We ran WC on goethite (HFeO2) (Pnma, orthorhombic) (spin-unpolarized) and found that its computed band gap is 0.00 eV.